[DFT (r2SCAN)] ZrPdAl (space group Amm2): magnetic moment = 0.24 Bohr magnetons per atom